Computed values

Task: estimate the r²SCAN result for a suspended (0001)-oriented film, 1.75 nm in thickness, of hexagonal MoP (molybdenum monophosphide) [P6̄m2] (11 atomic layers, symmetric P termination).
Answer: geometry-optimised interlayer separation (layers 1 and 2 from the top) 1.559 Å, geometry-optimised interlayer separation (layers 2 and 3 from the top) 1.630 Å and geometry-optimised interlayer separation (layers 3 and 4 from the top) 1.574 Å

Q: What does r²SCAN give for a suspended (110)-oriented film, 1.2 nm in thickness, of cubic TiN (titanium(III) nitride) [Fm3̄m] (8 monolayers)?
A: The geometry-optimised interlayer separation (layers 1 and 2 from the top) is 1.327 Å, the geometry-optimised interlayer separation (layers 2 and 3 from the top) is 1.578 Å and the geometry-optimised interlayer separation (layers 3 and 4 from the top) is 1.494 Å.

Task: estimate the r²SCAN result for a free-standing 4 nm thick (111) film of Ir [Fm-3m] (18 atomic layers).
Answer: geometry-optimised interlayer separation (layers 1 and 2 from the top) 2.173 Å, geometry-optimised interlayer separation (layers 2 and 3 from the top) 2.213 Å and geometry-optimised interlayer separation (layers 3 and 4 from the top) 2.233 Å

Task: estimate the r²SCAN result for a suspended (010)-oriented film, 1.84 nm in thickness, of orthorhombic NiSi (nickel monosilicide) [Pnma] (slab of 11 atomic layers, ordered O adlayer (3.5 atoms/nm²) on the top surface).
Answer: geometry-optimised interlayer separation (layers 1 and 2 from the top) 1.581 Å, geometry-optimised interlayer separation (layers 2 and 3 from the top) 1.653 Å and geometry-optimised interlayer separation (layers 3 and 4 from the top) 1.657 Å

Task: estimate the r²SCAN result for a suspended (110)-oriented film, 1.77 nm in thickness, of cubic Cu (copper) [Fm3̄m] (14 monolayers).
Answer: geometry-optimised interlayer separation (layers 1 and 2 from the top) 1.141 Å, geometry-optimised interlayer separation (layers 2 and 3 from the top) 1.322 Å and geometry-optimised interlayer separation (layers 3 and 4 from the top) 1.251 Å

Q: What does r²SCAN give for a suspended (110)-oriented film, 0.4 nm in thickness, of cubic Rh (elemental rhodium) [Fm3̄m] (3 monolayers) (remark: magnetic here, unlike the bulk, perhaps spuriously)?
A: The geometry-optimised interlayer separation (layers 1 and 2 from the top) is 1.226 Å and the geometry-optimised interlayer separation (layers 2 and 3 from the top) is 1.226 Å.

Task: estimate the r²SCAN result for a suspended (110)-oriented film, 0.64 nm in thickness, of cubic IrAl [Pm3̄m] (3 monolayers).
Answer: geometry-optimised interlayer separation (layers 1 and 2 from the top) 2.109 Å and geometry-optimised interlayer separation (layers 2 and 3 from the top) 2.109 Å